First-principles data

Sb4Se3Te3 (space group Pm, No. 6), sheet, 2-layer slab
functional: DFT (LDA)
remark: doubtful
valence band maximum below the vacuum level: 4.88 eV

GaAlN2 (space group P3m1, No. 156), (11-20)-oriented surface, 4.7 Å thick layer
functional: PBE+D3(BJ)
valence band maximum below the vacuum level: 5.49 eV

CdZnO2 (space group P3m1, No. 156), (11-20)-oriented surface, 6.9 Å thick layer
functional: DFT-HSE06
valence band maximum below the vacuum level: 6.80 eV

tetradymite-type Sb2SeTe2, sheet, 2-layer slab
functional: DFT-HSE06
valence band maximum below the vacuum level: 4.90 eV